Simulation summary

crystal; space group; theory; computed bandgap energy [eV]
BaPbS2; R-3m, No. 166; B1WC; 2.58